{"formula": "ordered Hf0.5Zr0.5O2", "sg": "Pc", "case": "Co substitutional on Hf (Co(Hf)), polar orthorhombic phase, Hf and Zr in alternate (001) planes, charge -2, spin 3/2, about C1 symmetry, nucleus: Zr with 7 O at 1.98 to 2.29 Å, 3.6 Å from the atom with the most spin", "xc": "DD-PBE0 on HSE06 geometries", "Voronoi spin population of the atom [electrons]": 0.004}
{"formula": "zinc-blende GaAs", "sg": "F-43m", "case": "B-As pair (B(Ga)–As(Ga)), charge +1, spin 1/2, about Cs symmetry, nucleus: Ga with 4 As at 2.45 to 2.46 Å, 10.52 Å from the atom with the most spin", "xc": "r2SCAN on HSE06 geometries", "Voronoi spin population of the atom [electrons]": 0.010}
{"formula": "o-HfO2", "sg": "Pca2_1", "case": "H-Y pair (H(i)–Y(Hf)), charge +1, spin 1/2, about C1 symmetry, nucleus: Hf with 7 O at 2.05 to 2.22 Å, 2.15 Å from the atom with the most spin", "xc": "DD-PBE0 on HSE06 geometries", "remark": "the electron may be partly the host's own", "Voronoi spin population of the atom [electrons]": -0.018}
{"formula": "diamond-cubic Ge", "sg": "Fd-3m", "case": "In-vacancy complex (V(Ge)–In(Ge)), at the measured lattice, charge -2, spin 1/2, about C2h symmetry, nucleus: Ge with 4 Ge at 2.44 to 2.46 Å, 2.46 Å from the atom with the most spin, mean of 4 alike", "xc": "r2SCAN on HSE06 geometries", "remark": "probably depends on the cell's size; sensitive to the k-mesh", "Voronoi spin population of the atom [electrons]": 0.021}